First-principles data

With HSE06@PBE, we obtain for InGa₆AlN₈ [Pm] (ε_biax = +1% in the (010) plane, all other strains zero) a computed bandgap of 2.55 eV. With PBE+SOC, we obtain for Cs2GeI6 [Fm-3m] a computed bandgap of 0.00 eV. Calculations on a sheet of ZrSnS4 (+2% uniaxial strain in its plane, at right angles to a shortest lattice vector) with LDA (remark: doubtful: the gap is so narrow that the bands may be crossed or inverted) yield a computed bandgap of 0.08 eV. With PBEsol, we obtain for Li₇BiO₆ [R3] (same cell size and shape as Li₇TaO₆) a computed bandgap of 2.54 eV. Measurements on unstrained BaSnO3 (perovskite, Pm-3m) find a band gap of 3.1 eV. Calculations on cubic barium stannate (uniaxial [001] strain of -1.5%, laterally clamped) with PBE0@PBE yield a computed bandgap of 2.91 eV. With revTPSS, we obtain for Mg₄SnSiO₈ [P3m1] (uniaxial [0001] strain of +1.5%, laterally clamped) a computed bandgap of 2.84 eV. With LDA, we obtain for Cu₆In₃Al₂GaO₁₂ [P3̄1m] ((0001) plane strained biaxially by -1%) a computed bandgap of 0.60 eV. With HSEsol, we obtain for Ca₂ScNbO₆ [P4/mmm] a computed bandgap of 2.60 eV.